Simulation summary

compound, symmetry, system, theory, result
LiSnBi₃, "R3m, No. 160", -, DFT (r2SCAN), bulk modulus 26 GPa
ZnAl, "R3̄m, No. 166", -, DFT (r2SCAN), volume 15.2 Å³ per atom
CsGeCl₃, "I4̄3m, No. 217", carriers: holes, "HSE06 with spin-orbit coupling where it matters, at 300 K", density-of-states mass of the holes in HSE06 0.21 mₑ
Li₅SiSb₄, "C2/m, No. 12", "(001)-oriented surface, alternate slab termination", DFT (r2SCAN), surface energy 0.37 J/m²
ZnBeS₂, "I4̄2d, No. 122", temperature: 300, hybrid DFT (HSE06), lattice thermal conductivity along c at 300 K by the Boltzmann equation in HSE06 20.88 W/(m K)
BiCO₃, "R3m, No. 160", -, hybrid DFT (HSE06), calculated least direct gap 2.74 eV
CaScGaO₄, "Pnma, No. 62", "wavelength: 193, thickness: 2000, diameter: 80, bias: 5, gap: HSE06, bands: semilocal", "HSE06, with r2SCAN's spin-orbit correction", calculated band gap in the photodiode 5.43 eV
ScTiN₂, "R3̄m, No. 166", spin-orbit: if heavy, isotropic Eliashberg theory in r2SCAN, "superconducting temperature by isotropic Eliashberg theory in r2SCAN, with any correction for spin-orbit coupling 1.8 K"
CuB₃SeS₃, "Immm, No. 71", -, Boltzmann equation in r2SCAN, "share of the lattice thermal conductivity that is tunnelling between modes at 300 K by the Boltzmann equation in r2SCAN 4.41 %; ratio of the lattice thermal conductivity in r2SCAN at 300 K in the best direction to that in the worst 4.1; lattice thermal conductivity in r2SCAN at 300 K in the worst direction 2.55 W/(m K); mean width of the phonons, as a share of their frequency, in r2SCAN at 300 K 2.6 %; mean lattice thermal conductivity at 300 K by the Boltzmann equation in r2SCAN 5.49 W/(m K)"
tetragonal GeO₂, -, -, G0W0 from r2SCAN, "complexity factor of the holes by G0W0 1.0; hole mass by G0W0, in the lightest direction 1.27 mₑ; hole mass by G0W0, in the heaviest direction 1.93 mₑ; assured complexity factor of the holes by G0W0 1.0; assured density-of-states mass of the holes by G0W0 1.44 mₑ"
Na4NpO5, I4/m, -, Boltzmann equation in r2SCAN+U, "share of the lattice thermal conductivity that is tunnelling between modes at 300 K by the Boltzmann equation in r2SCAN+U 5.00 %; ratio of the lattice thermal conductivity in r2SCAN+U at 300 K in the best direction to that in the worst 1.5; mean width of the phonons, as a share of their frequency, in r2SCAN+U at 300 K 2.9 %"
Y3CN, Fddd, -, DFT (r2SCAN), net magnetic moment 0.05 μB per atom
Pt₂TiO₆, "P321, No. 150", -, r2SCAN+U, shear modulus 101 GPa; Young's modulus 266 GPa
Zn₂AuInTe₄, "I4̄, No. 82", -, Boltzmann equation in r2SCAN, "share of the lattice thermal conductivity that is tunnelling between modes at 300 K by the Boltzmann equation in r2SCAN 10.57 %; ratio of the best direction's lattice thermal conductivity to the worst's at 300 K by the Boltzmann equation in r2SCAN 1.14; lattice thermal conductivity in its worst direction at 300 K by the Boltzmann equation in r2SCAN 0.91 W/(m K); mean width of the phonons, as a share of their frequency, at 300 K by the Boltzmann equation in r2SCAN 5.02 %; mean lattice thermal conductivity at 300 K by the Boltzmann equation in r2SCAN 1.00 W/(m K)"
IrPTe, P213, (110) surface, DFT (r2SCAN), surface energy 1.48 J/m²
Mo2O3N, P21, -, DFT (r2SCAN), formation energy -1.63 eV per atom